DFT results

BeRu₂O (P3m1), non-spin-polarized | r²SCAN | crystallographic density Dx 9.02 g cm⁻³ | cohesive energy per atom 6.14 eV/atom | density of states at the Fermi level 0.398 per eV per atom
EuS₂ (I4/mcm) | r²SCAN | crystallographic density Dx 5.32 g cm⁻³ | signed distance to the hull of all other phases (positive above) 82 meV/atom | cohesive energy per atom 4.32 eV/atom | density of states at the Fermi level 0.06 per eV per atom
Ni₂CsP₂ (I4/mmm) | r²SCAN | crystallographic density Dx 4.95 g cm⁻³ | cohesive energy per atom 3.93 eV/atom | density of states at the Fermi level 0.43 per eV per atom
Al₂PtCa (Cmcm) | r²SCAN | crystallographic density Dx 6.01 g cm⁻³ | signed distance to the hull of all other phases (positive above) -24 meV/atom | cohesive energy per atom 4.67 eV/atom | density of states at the Fermi level 0.38 per eV per atom